Simulation summary

We ran AM05 on CdAu2Ca in Fm-3m and found that its atomic volume is 20 A^3/atom.

We ran DFT (PBEsol) on Al3In2Y3N8 in Cm (-0.8% biaxial strain in the (001) plane) and found that its a is 20.87 Å, its unit-cell parameter b is 3.178 Å, its lattice constant c is 5.633 Å, its ρ is 6.160 g cm⁻³, its average nearest-neighbor distance is 2.166 Å and its shortest N–X distance (X in the first shell) is 2.070 Å.

When WNbS3Se in P3m1 is calculated with GFN1-xTB (tight binding), the atomic volume is 17 A^3/atom.

When LuBi2 in Cmce is calculated with LAK, the theoretical bandgap is 0.0 eV.

We ran PBE+U on SnPdEu in Pnma and found that its enthalpy of formation is -0.8 eV atom⁻¹.

We ran DFT (PBEsol) on AlIn2ScO6 in R3 (+2% uniaxial strain along [0001], other dimensions held) and found that its effective mass of electrons is 0.32 m₀.

We ran DFT-LDA on ReTa in Cmmm (-0.5% uniaxial strain along [010]) and found that its lowest ω_opt(Γ) (< 0 if imaginary) is 139.2 cm-1.

We ran GW (G₀W₀@PBE) on HfSiO4 in Cmmm (-1.2% biaxial strain in the (100) plane) and found that its theoretical minimum vertical band gap is 3.619 eV.